Simulation summary

crystal	space group	case	functional	remark	average nearest-neighbor outward relaxation at the defect site [angstrom]	largest displacement magnitude among host-lattice atoms [angstrom]
SrLa₃Rh₈	R3m	neutral strontium-on-lanthanum antisite defect (next to 1 La, 12 Rh and 3 Sr), 36 atoms per supercell	r²SCAN	-	0.014	0.056
HfFeRhIn	F-43m	neutral hafnium-on-indium antisite defect, 32 atoms per supercell	r²SCAN	-	-0.057	0.064
ordered Sn₀.₁Si₀.₉	I-4	neutral tin monovacancy, 40 atoms per supercell	r²SCAN	-	-0.167	0.167
BaLaMn₂S₅	P4/mmm	neutral sulfur-on-manganese antisite defect, 36 atoms per supercell	r²SCAN	not the ground state	0.115	0.234